Relaxed structures from a DFT study of interstitial H at the perfect screw dislocation in SiC (F-43m)

They can include metastable forms and reference structures, such as a clean host or a free molecule. Learned potentials proposed many of the starting structures, and made any amorphous part.

The defect in the dipole's cell (C288HSi288, charge -3), relaxed in r2SCAN:
577
Lattice="16.3671 -15.1168 1.5399 15.8743 15.1168 -1.5401 0 0 12.3218" pbc="T T T"
Si 23.155 7.87 -0.743
C 10.641 7.192 -0.576
C 21.359 7.276 -0.587
Si 10.642 5.308 -0.527
Si 12.423 7.833 -0.47
Si 19.553 10.425 -0.458
C 14.233 4.707 -0.389
C 19.58 4.757 -0.44
Si 16.009 5.355 -0.383
C 16.001 7.242 -0.414
Si 17.78 7.889 -0.442
C 12.421 9.716 -0.44
C 17.772 9.778 -0.399
Si 14.194 10.367 -0.368
Si 14.26 2.819 -0.28
C 14.176 12.251 -0.255
Si 15.938 12.909 -0.222
C 10.919 -0.394 0.046
Si 26.058 0.248 -0.015
Si 31.334 0.305 0.02
C 15.879 14.795 -0.025
Si 4.421 0.367 0.072
Si 23.051 0.447 0.171
C 19.767 -2.812 0.304
Si 10.878 -2.283 0.297
C 4.373 2.249 0.302
Si 27.69 2.788 0.341
Si 21.54 -2.155 0.357
C 25.917 2.131 0.449
C 9.126 -2.99 0.527
Si 6.147 2.867 0.505
Si 9.096 -4.819 0.606
C 6.143 4.754 0.583
C 23.403 -5.344 0.663
Si 24.061 5.348 0.702
C 24.064 7.235 0.746
C 7.284 -5.362 0.846
Si 7.938 5.34 0.811
C 7.944 7.227 0.766
Si 25.197 -4.755 0.919
C 22.254 4.796 0.93
Si 9.742 7.822 0.926
C 25.187 -2.866 1.014
Si 22.257 2.938 1.017
Si 20.461 7.911 0.989
C 20.458 9.799 1.038
Si 5.423 -2.141 1.145
C 8.27 -0.459 1.124
C 9.803 2.145 1.068
C 11.551 4.682 1.058
Si 13.331 5.325 1.126
Si 18.682 5.382 1.107
C 13.323 7.211 1.088
C 18.678 7.269 1.083
Si 15.101 7.86 1.126
Si 11.525 10.338 1.092
C 3.651 -2.8 1.203
Si 26.964 -2.26 1.227
C 20.491 2.25 1.215
Si 11.574 2.794 1.17
C 16.905 4.735 1.167
C 15.094 9.744 1.163
Si 16.867 10.397 1.168
C 15.159 2.193 1.297
Si 16.926 2.847 1.273
C 16.842 12.282 1.282
Si 20.472 0.354 1.45
C 26.902 -0.38 1.516
C 18.735 -0.294 1.528
Si 9.947 0.265 1.46
Si 15.217 0.304 1.501
C 13.467 -0.353 1.55
C 5.318 -0.258 1.58
Si 1.751 0.338 1.552
Si 28.674 0.277 1.57
Si 13.517 -2.238 1.746
C 15.409 -12.923 1.756
Si 17.174 -12.268 1.778
C 17.08 -2.836 1.764
Si 18.844 -2.177 1.777
C 28.609 2.163 1.824
Si 3.474 2.874 1.845
C 17.155 -10.381 1.884
Si 13.575 -9.792 1.924
Si 18.93 -9.733 1.944
Si 15.346 -7.257 1.923
C 15.338 -5.372 1.885
Si 17.111 -4.721 1.881
C 11.755 -2.89 1.853
C 11.796 -10.436 1.992
C 13.569 -7.905 1.961
C 18.928 -7.847 1.969
C 20.708 -5.316 2.013
Si 11.765 -4.773 1.961
C 22.503 -2.784 2.043
Si 8.181 -2.249 2.014
Si 9.983 -7.284 2.127
Si 20.71 -7.205 2.062
C 9.986 -5.405 2.127
Si 22.501 -4.688 2.138
Si 6.997 0.442 2.111
C 7.053 2.307 2.098
Si 24.979 2.819 2.122
C 24.979 4.708 2.174
Si 23.156 7.883 2.338
Si 6.375 -4.694 2.447
C 8.858 4.696 2.423
C 26.115 -5.423 2.47
C 6.384 -2.794 2.543
C 23.167 2.359 2.536
Si 8.859 2.804 2.49
Si 21.356 5.408 2.506
C 10.643 7.194 2.507
C 21.359 7.288 2.496
Si 24.304 -2.248 2.577
Si 23.065 0.492 2.553
C 19.577 4.764 2.641
Si 10.647 5.311 2.555
Si 12.424 7.832 2.612
Si 17.779 7.888 2.64
C 12.423 9.715 2.642
Si 19.55 10.42 2.622
C 27.888 -2.899 2.745
Si 19.589 2.876 2.749
C 14.229 4.702 2.692
Si 16.007 5.352 2.699
C 15.999 7.24 2.667
C 17.77 9.775 2.682
Si 14.196 10.366 2.713
Si 2.731 -2.176 2.808
Si 29.648 -2.239 2.847
C 12.477 2.16 2.775
C 17.82 2.227 2.834
Si 14.252 2.812 2.802
C 14.179 12.25 2.826
Si 15.94 12.91 2.86
C 29.61 -0.355 3.05
C 21.398 -0.253 3.027
Si 12.531 0.275 3.042
Si 17.852 0.338 3.031
C 10.728 -0.377 3.131
C 2.634 -0.293 3.059
C 16.11 -0.323 3.068
Si 31.355 0.305 3.09
Si 4.367 0.359 3.143
C 15.885 14.796 3.059
Si 26.067 0.27 3.156
C 18.076 -12.892 3.296
Si 14.504 -12.301 3.332
C 14.416 -2.869 3.302
Si 16.177 -2.209 3.268
C 14.48 -10.412 3.44
Si 16.256 -9.763 3.433
C 18.016 -5.34 3.448
Si 14.44 -4.753 3.416
C 19.764 -2.8 3.383
Si 10.836 -2.254 3.378
Si 21.536 -2.13 3.443
C 4.372 2.251 3.382
Si 27.698 2.796 3.427
C 19.828 -10.359 3.491
C 16.247 -7.876 3.464
Si 12.672 -7.284 3.518
Si 18.026 -7.227 3.491
C 12.667 -5.401 3.487
Si 19.796 -4.69 3.507
C 24.374 -0.448 3.474
C 25.927 2.15 3.535
Si 10.895 -9.803 3.577
Si 21.608 -9.726 3.628
C 10.89 -7.921 3.623
C 21.609 -7.846 3.635
C 9.045 -2.818 3.604
Si 6.136 2.922 3.595
C 23.408 -5.364 3.739
Si 9.068 -4.742 3.683
C 6.139 4.782 3.67
Si 23.402 -7.245 3.79
Si 24.052 5.35 3.784
C 7.946 7.229 3.848
C 24.061 7.237 3.824
C 7.279 -5.341 3.927
Si 7.942 5.346 3.893
Si 25.222 -4.818 3.98
C 22.248 4.79 4.016
Si 9.743 7.822 4.015
C 25.253 -2.986 4.055
Si 22.253 2.912 4.091
C 11.545 4.673 4.142
Si 20.457 7.911 4.072
C 20.451 9.794 4.122
Si 5.426 -2.16 4.224
C 9.783 2.117 4.173
C 16.904 4.736 4.249
Si 13.328 5.321 4.208
Si 18.68 5.383 4.19
C 13.322 7.209 4.17
C 18.676 7.269 4.165
Si 15.101 7.859 4.208
C 15.094 9.744 4.246
Si 11.526 10.335 4.176
Si 16.869 10.398 4.249
C 3.651 -2.809 4.282
Si 27.004 -2.281 4.295
C 20.482 2.254 4.29
Si 11.564 2.779 4.261
C 15.158 2.192 4.376
Si 16.925 2.848 4.355
C 16.845 12.284 4.364
Si 20.496 0.361 4.513
C 13.464 -0.356 4.601
C 27.04 -0.395 4.561
C 5.259 -0.291 4.637
C 18.74 -0.285 4.597
Si 1.758 0.338 4.644
Si 15.212 0.303 4.567
Si 28.741 0.274 4.638
Si 6.979 0.416 4.623
Si 9.901 0.239 4.72
C 15.415 -12.924 4.835
C 17.079 -2.834 4.846
Si 13.512 -2.242 4.816
Si 17.177 -12.269 4.857
C 11.75 -2.896 4.912
Si 18.843 -2.169 4.858
C 28.622 2.161 4.9
Si 3.475 2.874 4.929
C 17.156 -10.382 4.964
Si 13.577 -9.789 5.007
Si 18.93 -9.736 5.024
C 13.57 -7.903 5.044
C 18.925 -7.852 5.048
Si 15.346 -7.256 5.005
C 15.338 -5.371 4.967
Si 11.763 -4.777 5.03
Si 17.11 -4.719 4.963
C 11.799 -10.431 5.076
Si 20.707 -7.215 5.141
C 20.7 -5.331 5.089
C 22.486 -2.829 5.093
Si 9.981 -7.284 5.191
C 9.983 -5.405 5.177
Si 22.49 -4.712 5.209
C 24.362 -0.461 5.179
C 7.042 2.24 5.157
Si 24.952 2.8 5.188
Si 8.173 -2.299 5.271
C 24.967 4.698 5.252
Si 23.153 7.875 5.421
Si 6.365 -4.706 5.539
Si 24.297 -2.305 5.475
C 8.849 4.692 5.503
C 26.116 -5.427 5.56
C 6.365 -2.82 5.647
C 8.262 -0.468 5.61
C 23.146 2.282 5.574
Si 8.84 2.798 5.57
Si 10.642 5.307 5.638
Si 21.354 5.409 5.582
C 10.641 7.191 5.59
C 21.356 7.286 5.578
C 19.576 4.763 5.723
C 16.001 7.243 5.749
Si 12.423 7.832 5.695
Si 17.78 7.89 5.722
C 12.421 9.714 5.725
Si 19.553 10.425 5.706
C 27.893 -2.904 5.83
Si 19.591 2.875 5.826
C 14.234 4.707 5.774
Si 16.01 5.356 5.781
C 17.772 9.778 5.765
Si 14.194 10.366 5.796
Si 2.735 -2.17 5.891
Si 29.65 -2.241 5.93
C 12.496 2.163 5.857
C 17.821 2.226 5.916
Si 14.26 2.819 5.884
C 14.178 12.249 5.91
Si 15.938 12.909 5.942
C 29.624 -0.357 6.137
C 2.663 -0.287 6.148
C 16.099 -0.322 6.149
C 21.317 -0.321 6.06
Si 26.021 0.233 6.062
Si 12.615 0.276 6.121
Si 17.853 0.337 6.105
Si 23.011 0.462 6.077
C 15.883 14.795 6.141
C 10.92 -0.394 6.209
Si 31.358 0.305 6.177
Si 4.423 0.368 6.234
Si 16.173 -2.209 6.348
C 18.077 -12.891 6.378
Si 14.51 -12.299 6.412
C 14.408 -2.865 6.383
C 14.482 -10.412 6.52
Si 16.256 -9.763 6.514
C 16.247 -7.878 6.545
C 18.013 -5.346 6.527
Si 14.435 -4.751 6.497
C 19.757 -2.82 6.458
Si 10.879 -2.283 6.46
Si 21.527 -2.166 6.5
C 4.375 2.249 6.464
Si 27.681 2.775 6.496
C 19.829 -10.357 6.573
Si 12.667 -7.282 6.599
Si 18.024 -7.23 6.571
C 12.659 -5.396 6.568
Si 19.792 -4.702 6.585
C 25.897 2.116 6.588
Si 10.885 -9.804 6.658
Si 21.607 -9.72 6.718
C 10.881 -7.912 6.703
C 21.609 -7.841 6.719
C 9.126 -2.988 6.689
Si 6.148 2.869 6.667
C 6.144 4.756 6.744
C 23.405 -5.354 6.815
Si 9.096 -4.817 6.767
Si 23.403 -7.238 6.871
Si 24.059 5.348 6.864
C 7.943 7.231 6.927
C 24.063 7.236 6.907
C 7.284 -5.358 7.008
Si 25.202 -4.762 7.044
Si 7.939 5.344 6.972
C 25.202 -2.886 7.089
C 22.253 4.791 7.086
Si 9.737 7.837 7.087
C 9.803 2.147 7.231
Si 22.264 2.925 7.16
C 11.55 4.685 7.222
C 18.679 7.269 7.247
Si 20.462 7.91 7.155
C 20.459 9.798 7.203
Si 5.423 -2.141 7.308
C 8.27 -0.459 7.286
Si 11.574 2.796 7.334
C 16.907 4.736 7.331
Si 13.33 5.327 7.289
Si 18.684 5.381 7.272
C 13.322 7.213 7.252
Si 15.1 7.861 7.29
C 15.091 9.745 7.328
Si 11.516 10.349 7.251
Si 16.866 10.397 7.331
C 3.651 -2.8 7.367
Si 26.974 -2.257 7.357
C 20.494 2.246 7.364
Si 16.929 2.847 7.439
C 16.839 12.282 7.447
C 15.161 2.193 7.461
C 26.946 -0.382 7.589
Si 9.947 0.266 7.623
Si 20.478 0.348 7.585
C 13.469 -0.353 7.715
C 5.317 -0.257 7.743
C 18.738 -0.296 7.682
Si 1.753 0.338 7.717
Si 15.22 0.304 7.668
Si 28.691 0.273 7.693
C 15.416 -12.923 7.916
Si 17.177 -12.267 7.939
C 17.082 -2.837 7.925
Si 13.518 -2.239 7.909
Si 18.849 -2.178 7.937
C 17.157 -10.38 8.045
C 15.337 -5.373 8.046
Si 17.111 -4.721 8.042
C 11.755 -2.89 8.016
C 28.607 2.159 7.976
Si 3.475 2.875 8.007
Si 13.572 -9.796 8.085
Si 18.93 -9.734 8.105
C 13.567 -7.908 8.122
C 18.927 -7.848 8.129
Si 15.345 -7.258 8.084
Si 11.765 -4.773 8.123
C 11.791 -10.443 8.151
Si 20.709 -7.207 8.222
C 20.706 -5.323 8.169
C 22.5 -2.804 8.168
Si 8.181 -2.248 8.176
Si 9.982 -7.284 8.289
C 9.986 -5.405 8.288
Si 22.497 -4.692 8.288
Si 6.996 0.443 8.273
C 7.053 2.308 8.259
Si 24.975 2.801 8.273
C 24.98 4.698 8.329
Si 23.075 0.48 8.465
Si 23.157 7.878 8.501
C 26.104 -5.401 8.626
Si 6.376 -4.694 8.61
Si 24.312 -2.238 8.601
C 8.857 4.7 8.584
C 6.384 -2.794 8.705
C 23.181 2.33 8.666
Si 8.859 2.807 8.652
Si 10.644 5.319 8.717
Si 21.366 5.389 8.67
C 10.637 7.208 8.669
C 21.363 7.276 8.661
C 19.583 4.757 8.803
C 15.999 7.24 8.829
Si 12.42 7.84 8.774
Si 17.779 7.888 8.802
C 12.414 9.724 8.804
C 17.77 9.774 8.844
Si 19.55 10.419 8.785
C 27.874 -2.889 8.9
C 24.447 -0.492 8.93
C 12.477 2.16 8.936
Si 19.603 2.868 8.908
C 14.23 4.703 8.854
Si 16.007 5.352 8.861
Si 14.189 10.371 8.876
Si 2.728 -2.176 8.972
Si 29.636 -2.236 9.006
C 17.831 2.224 8.997
Si 14.253 2.813 8.965
C 14.166 12.255 8.99
Si 15.93 12.91 9.023
C 21.436 -0.249 9.145
C 29.594 -0.352 9.206
C 2.631 -0.293 9.224
C 16.124 -0.323 9.234
Si 26.045 0.245 9.21
Si 12.532 0.276 9.204
Si 17.873 0.334 9.196
C 15.869 14.796 9.225
C 10.728 -0.377 9.293
Si 31.343 0.305 9.251
Si 4.365 0.359 9.307
Si 16.183 -2.21 9.43
C 18.077 -12.891 9.458
Si 14.501 -12.302 9.489
C 14.42 -2.869 9.464
C 19.783 -2.797 9.54
Si 10.836 -2.254 9.54
C 4.372 2.251 9.545
C 14.479 -10.413 9.599
Si 16.255 -9.762 9.594
C 16.247 -7.875 9.625
C 12.668 -5.402 9.648
C 18.02 -5.338 9.608
Si 14.441 -4.753 9.577
Si 21.57 -2.123 9.579
Si 27.685 2.784 9.583
C 19.829 -10.357 9.653
Si 10.892 -9.809 9.736
Si 12.671 -7.286 9.679
Si 18.027 -7.226 9.652
Si 19.802 -4.687 9.664
C 25.917 2.13 9.684
Si 21.609 -9.723 9.789
C 10.89 -7.924 9.783
C 21.609 -7.843 9.796
Si 9.068 -4.744 9.844
C 9.045 -2.819 9.765
Si 6.136 2.924 9.757
C 6.139 4.785 9.831
C 23.404 -5.353 9.898
Si 24.059 5.333 9.942
Si 23.401 -7.235 9.951
C 7.943 7.238 10.009
C 24.063 7.227 9.985
C 7.279 -5.345 10.089
Si 25.206 -4.774 10.137
Si 7.942 5.351 10.054
C 25.22 -2.929 10.203
C 22.264 4.749 10.178
Si 9.736 7.841 10.177
Si 20.459 7.905 10.232
C 9.782 2.118 10.333
Si 22.281 2.852 10.262
C 11.544 4.675 10.3
Si 18.684 5.378 10.35
C 13.32 7.211 10.329
C 18.677 7.265 10.325
C 20.452 9.79 10.282
Si 11.515 10.349 10.34
C 3.65 -2.81 10.444
Si 5.425 -2.161 10.385
Si 11.563 2.78 10.42
C 16.906 4.734 10.409
Si 13.327 5.323 10.368
Si 15.1 7.86 10.368
C 15.092 9.746 10.405
Si 16.867 10.398 10.409
Si 26.974 -2.261 10.451
C 15.161 2.192 10.537
C 20.499 2.245 10.454
Si 16.93 2.846 10.515
C 16.842 12.284 10.523
C 26.981 -0.38 10.711
H 24.346 -0.267 10.742
Si 15.217 0.303 10.728
Si 20.558 0.363 10.667
C 13.468 -0.357 10.761
C 5.258 -0.291 10.799
C 18.785 -0.287 10.763
Si 1.749 0.338 10.807
Si 28.701 0.274 10.79
Si 6.978 0.416 10.784
Si 9.9 0.239 10.88
C 15.41 -12.924 10.994
Si 17.174 -12.269 11.018
C 17.091 -2.832 11.007
Si 13.514 -2.242 10.976
Si 18.861 -2.17 11.016
C 17.156 -10.381 11.125
C 15.34 -5.371 11.128
Si 17.115 -4.718 11.123
C 11.751 -2.897 11.073
C 28.614 2.162 11.061
Si 3.473 2.874 11.09
C 11.796 -10.437 11.234
Si 13.574 -9.793 11.167
Si 18.93 -9.734 11.185
C 13.569 -7.905 11.204
C 18.927 -7.849 11.209
Si 15.347 -7.256 11.166
Si 11.763 -4.778 11.191
Si 20.709 -7.21 11.301
C 9.983 -5.409 11.338
C 20.705 -5.324 11.251
C 22.497 -2.808 11.266
C 7.041 2.24 11.317
Si 9.981 -7.289 11.351
Si 22.494 -4.696 11.37
Si 8.173 -2.3 11.431
Si 24.964 2.777 11.358
C 24.97 4.684 11.415
C 26.1 -5.396 11.729
Si 6.365 -4.709 11.699
Si 24.306 -2.294 11.693
Si 8.839 2.798 11.73
C 8.848 4.693 11.662
Si 21.36 5.395 11.737
C 6.365 -2.822 11.808
C 8.261 -0.469 11.77
C 24.434 -0.476 11.842
C 23.162 2.232 11.794
C 27.868 -2.888 11.999
C 12.495 2.162 12.015
Si 19.598 2.869 11.986
Si 2.733 -2.17 12.05
Si 29.631 -2.237 12.095
C 17.826 2.223 12.076
C 29.581 -0.353 12.308
C 2.661 -0.287 12.307
C 16.109 -0.322 12.307
C 21.367 -0.298 12.281
Si 12.614 0.275 12.279
Si 17.868 0.334 12.263
C 18.074 -12.891 12.539
C 14.411 -2.864 12.542
Si 16.177 -2.208 12.507
Si 14.504 -12.3 12.571
C 14.481 -10.412 12.68
C 19.828 -10.357 12.734
Si 16.256 -9.763 12.674
C 16.248 -7.877 12.705
Si 18.026 -7.228 12.732
C 12.66 -5.397 12.729
C 18.017 -5.343 12.689
Si 14.437 -4.75 12.657
Si 19.796 -4.696 12.747
Si 10.887 -9.809 12.817
Si 12.667 -7.283 12.76
Si 21.607 -9.718 12.879
C 10.881 -7.915 12.864
C 21.609 -7.837 12.881
Si 23.402 -7.233 13.035
